Computed values

[r2SCAN meta-GGA] orthorhombic Ta3Re2B2 (101) [Cmmm, #65]: γ_surf = 3.4 J/m2
[r2SCAN meta-GGA] Hf2TiPt3Zn3 [Pnma], (100) surface (remark: perhaps lowered by a distortion): γ_surf = 1.8 J/m2
[r2SCAN meta-GGA] orthorhombic ZnHfN2 (010) [Pna21, #33]: γ_surf = 1.8 J/m2
[r2SCAN+D4] triclinic (BF3)(CF4)2(SeF4) [P1, #1], (1-10) surface: γ_surf = 0.1 J/m2
[DFT (PBEsol)] monoclinic Ag3In8Ga (201) [C2, #5]: γ_surf = 0.7 J/m2
[r2SCAN meta-GGA] hexagonal ScCd2 (22-43) [P6222, #180]: γ_surf = 0.9 J/m2
[r2SCAN meta-GGA] rhombohedral ordered In0.5Al0.5F3 (01-12) [R-3, #148]: γ_surf = 0.9 J/m2
[r2SCAN meta-GGA] Ca2TiO4 [I4/mmm], (110) surface: γ_surf = 0.9 J/m2
[r2SCAN meta-GGA] Sc4Ga4Ti7GeNb4Sb4O48 [Cm], (010) surface: γ_surf = 1.1 J/m2
[r2SCAN meta-GGA] tetragonal RhIrO4 (210) [P-421m, #113]: γ_surf = 2.0 J/m2
[r2SCAN meta-GGA] hexagonal Li2Hg (11-21) [P6222, #180]: γ_surf = 0.6 J/m2
[r2SCAN meta-GGA] tetragonal Ir2Pt6BeSi3 (100) [P-4m2, #115]: γ_surf = 2.1 J/m2
[r2SCAN meta-GGA] cubic VRuP (311) [F-43m, #216] (remark: may be polar): γ_surf = 2.1 J/m2
[r2SCAN meta-GGA] NiBe3 [Pm-3m], (111) surface, no spin: γ_surf = 2.1 J/m2
[r2SCAN meta-GGA] triclinic GeSiB2As4O13 (1-10) [P1, #1] (remark: may be polar): γ_surf = 0.6 J/m2
[r2SCAN meta-GGA] orthorhombic Li2Ti3Pd2AgIn3 (110) [Imm2, #44]: γ_surf = 1.3 J/m2
[r2SCAN meta-GGA] tetragonal In4Se5 (001) [I4/m, #87]: γ_surf = 0.3 J/m2
[r2SCAN meta-GGA] Ca2GaAlO5 [Ima2], (211) surface: γ_surf = 1.5 J/m2
[r2SCAN+rVV10] KAl2GeAs [P63mc], (10-11) surface: γ_surf = 0.7 J/m2
[r2SCAN meta-GGA] cubic Ba2AlTaO6 (210) [Fm-3m, #225]: γ_surf = 1.4 J/m2
[r2SCAN meta-GGA] monoclinic AgBi3O6 (10-3) [P21/c, #14]: γ_surf = 0.6 J/m2
[r2SCAN meta-GGA] CaMnB4 [P4/mmm], (100) surface: γ_surf = 2.0 J/m2
[r2SCAN meta-GGA] hexagonal RhBO3 (11-21) [P63/m, #176]: γ_surf = 1.4 J/m2
[r2SCAN+rVV10] PdSiSe3 [C2/m], (40-1) surface: γ_surf = 0.2 J/m2
[r2SCAN meta-GGA] cubic Sr6Mg23Cd (100) [Fm-3m, #225], alternative termination: γ_surf = 0.7 J/m2
[r2SCAN meta-GGA] tetragonal Ga4Bi3As (101) [I-42m, #121]: γ_surf = 0.5 J/m2
[r2SCAN+rVV10] beta-PbF2 (110): γ_surf = 0.4 J/m2
[r2SCAN meta-GGA] hexagonal ScTaB4 (0001) [P6/mmm, #191]: γ_surf = 3.4 J/m2
[r2SCAN+rVV10] MoSe2 [P31m], (0001) surface (remark: perhaps lowered by a distortion): γ_surf = 0.2 J/m2
[r2SCAN meta-GGA] tetragonal Cu5HgSn2Te4Se4 (101) [P-42m, #111]: γ_surf = 0.3 J/m2
[r2SCAN meta-GGA] NiPtS2 [P42/m], (120) surface, no spin: γ_surf = 0.9 J/m2
[r2SCAN+U] orthorhombic NaMnF3 (101) [Pnma, #62]: γ_surf = 0.6 J/m2